hexagonal Al4SiC4; hybrid DFT (HSE06); high-frequency dielectric constant: 6.93; index of refraction (n): 2.63; refractive index anisotropy (Δn): 0.167; reflectance in the transparent region below the gap: 0.202; electronic dipole polarizability: 16.0 Å³ per formula unit
calcium molybdenum nitride (Ca3MoN4) (Pmn2_1, orthorhombic); DFT (r2SCAN); high-frequency dielectric constant: 4.97; ε_ion: 5.88; index of refraction (n): 2.23; refractive index anisotropy (Δn): 0.043; reflectance in the transparent region below the gap: 0.145; electronic dipole polarizability: 17.8 Å³ per formula unit
lutetium copper oxide (LuCu2O4) (C2/c, monoclinic); r2SCAN and PBEsol+U; high-frequency dielectric constant: 9.31; ε_ion: 6.31; index of refraction (n): 3.05; refractive index anisotropy (Δn): 0.918; reflectance in the transparent region below the gap: 0.256; electronic dipole polarizability: 12.9 Å³ per formula unit
KBS4O12Cl4 (Cc, monoclinic); DFT (r2SCAN) (remark: has imaginary modes); high-frequency dielectric constant: 2.19; index of refraction (n): 1.48; refractive index anisotropy (Δn): 0.048; reflectance in the transparent region below the gap: 0.038; electronic dipole polarizability: 28.3 Å³ per formula unit; wavenumber of the highest-lying longitudinal polar phonon: 1419 cm⁻¹